First-principles data

When CoAgSn6 in R-3 is calculated with DFT-r2SCAN, the electronic density of states near the Fermi level (within about 0.2 eV) is 0.445 states/eV per atom.
We ran r²SCAN+rVV10 on BaMgCu in P4/nmm and found that its electronic density of states near the Fermi level (within about 0.2 eV) is 0.727 states/eV per atom.
When Mg4Ta2Pd3Ir3 in P4/mmm is calculated with vdW-DF-C09, the cell volume per atom is 15.4 Å^3/atom.
When ZrNi2In3 in P6/mmm is calculated with DFT-HSE06, the electronic density of states near the Fermi level (within about 0.2 eV) is 0.319 states/eV per atom.